Calculated properties

cubic CoAl (space group Pm-3m), under uniaxial compression along [110], all other stress components relaxed / r2SCAN (remark: run without spin, though a magnetic state lies lower at the highest stress) / volume change (at 12% compressive strain) -3.1 % / volume change (at 13% compressive strain) -2.8 % / volume change (at 14% compressive strain) -2.3 %
LiF(100), ligand transfer F* + Ga(NMe2)3 → NMe2* + GaF(NMe2)2, which hands NMe2 to a top Li atom (originally bonded to 5 F), 1.18 nm² cell / r2SCAN+rVV10 (remark: not checked against measurements) / adsorption energy before reaction (negative if bound) -1.11 eV / reaction energy (from the separated reactants to the separated products, in the surface's lowest form found) 2.25 eV
wurtzite GaN (space group P6_3mc), (In_Ga + Cd_Ga) complex, charge 0, spin 1/2, about Cs symmetry, nucleus: Ga with 4 N at 1.89 to 1.95 Å, 3.91 Å from the atom with the most spin, mean of 2 alike / HSE06 / quadrupole coupling eQVzz/h of ⁶⁹Ga -8.84 MHz / field-gradient asymmetry η 0.63 / net spin on the atom (in its Voronoi cell) -0.002 electrons / net s spin on the atom (in its PAW sphere) -0.001 electrons / net p spin on the atom (in its PAW sphere) -0.003 electrons / net d spin on the atom (in its PAW sphere) 0.002 electrons
Si-H scission by HF (aq., SiH(SiH3)(OH)-H cluster for Si), 3 additional explicit water molecules, 1 M etchant, associative mechanism / DLPNO-CCSD(T)/CBS//B3LYP-D4 plus ωB97M-V/SMD solvation (remark: this method missed its lab check; in ωB97M-V/SMD it lies below a neighboring minimum, so is no barrier from that side) / Gibbs energy of the first transition state relative to the separated reactants (Si-F forms and 2 H transfers, 25 °C) 71.9 kJ/mol
amorphous In-Ga-Zn oxide (In:Ga:Zn = 5:1:3), In atom (neighbours O at 2.03, 2.09, 2.12 and 2.39 Å; H at 1.80 Å; nearest metal Zn at 3.25 Å; 1.8 Å from the defect) at an O vacancy holding two H (charge 0; as two H on metals; the missing O was bonded to 2 In, 1 Ga and 1 Zn; nearest metals Zn at 2.1 Å, Ga at 2.1 Å, In at 2.2 Å, In at 2.3 Å and In at 3.4 Å) / HSE06 on r2SCAN geometries (remark: such values missed their lab check, which had only other elements; a learned potential made the glass) / quadrupole coupling C_Q of ¹¹⁵In -165 MHz / field-gradient asymmetry η 0.48
polar orthorhombic (Pca21) ZrO2 with Eu on 6.25% of the cation sites and compensating vacancies on 1.56% of the O sites, stress-free, one quasi-random Zr30Eu2O63 cell, single domain, axis 1 the long one and 3 along the polarization as counted from fluorite / PBEsol (remark: not checked against measurements) / piezoelectric constant e33 -1.11 C/m² / piezoelectric constant e31 -0.59 C/m² / piezoelectric constant e32 -1.51 C/m² / piezoelectric constant e15 -0.04 C/m² / piezoelectric constant e24 0.89 C/m²
a-In–Ga–Zn–O with cation ratio In:Ga:Zn = 2:3:1, O atom (of a hydroxyl; neighbours Zn at 1.97 Å (which has 4 O), In at 2.14 Å (5 O), In at 2.55 Å (6 O); H at 0.974 Å; 0.97 Å from the defect) at interstitial H (charge +1; as a hydroxyl; nearest metals Zn at 2.3 Å, Ga at 2.6 Å, In at 2.6 Å, In at 2.7 Å and Ga at 2.9 Å), 1 eV smearing, energy calibration from the experimental ZnO peak position / r2SCAN with half a core hole (remark: such values missed their lab check; a learned potential made the glass) / onset of the O K-edge absorption (where the cross-section reaches 0.25 Mb) 532.84 eV / centroid of the O K-edge absorption (over 528 to 548 eV) 540.13 eV / peak energy of the O K-edge absorption (1st of 3 peaks) 534.2 eV / peak energy of the O K-edge absorption (2nd of 3 peaks) 539.3 eV / peak energy of the O K-edge absorption (3rd of 3 peaks) 546.7 eV
wurtzite ZnO (space group P63mc), V on Zn's site, charge +3 / r2SCAN + T-matrix (remark: not checked against measurements; the defect's scattering is probably a little low; a charged defect's resonance can depend on the cell's size) / lowest resonant phonon-scattering frequency (sharp or broad, from the scattering phase shifts) 2.5 THz